DFT results

Calculations on m-LaNbO₄ with r2SCANh yield an energy given off on taking up solid Si of 1.35 eV per Si atom.